Simulation summary

[SevenNet-l3i5 (machine-learned potential)] AlGaSc2O6 (#146): lowest optical phonon at the zone centre (negative if imaginary) = 180.3 cm⁻¹
[r2SCAN+rVV10] alpha-PbO (P4/nmm): lowest optical phonon at the zone centre (negative if imaginary) = 86.14 cm⁻¹
[PET-OMat-S (machine-learned potential)] PdFeTi (#74): lowest optical phonon at the zone centre (negative if imaginary) = -36.71 cm⁻¹
[RPBE] Al3PAs2 (#119): lowest optical phonon at the zone centre (negative if imaginary) = 94.54 cm⁻¹, mean electronic relative permittivity = 8.940, long-wavelength refractive index (mean over directions) = 2.990
[RPBE] CaPdBr6 (R-3): lowest optical phonon at the zone centre (negative if imaginary) = 48.55 cm⁻¹
[MACE-MPA-0 (machine-learned potential)] Ti2NBr (#25): lowest optical phonon at the zone centre (negative if imaginary) = 66.39 cm⁻¹
[MACE-MPA-0 (machine-learned potential)] Mn2FeCo (Pmm2): lowest optical phonon at the zone centre (negative if imaginary) = 125.8 cm⁻¹
[LDA] GaB2N2P (#8): lowest optical phonon at the zone centre (negative if imaginary) = -72.45 cm⁻¹
[PBEsol] MgCdTe2 (P-4m2), -0.8% uniaxial strain along [001] (remark: doubtful: the differences between the cells may be largely numerical noise or rounding): lowest optical phonon at the zone centre (negative if imaginary) = 45.60 cm⁻¹
[PBE] ZrHfGe2O8 (#119): lowest optical phonon at the zone centre (negative if imaginary) = 109.8 cm⁻¹
[PBE] δ-WN (#187), ε_[1-100] = +1.2%, uniaxial: lowest optical phonon at the zone centre (negative if imaginary) = 444.2 cm⁻¹
[PET-MAD-S 1.6 (machine-learned potential)] ScTiN2 (Pmmn): lowest optical phonon at the zone centre (negative if imaginary) = 214.7 cm⁻¹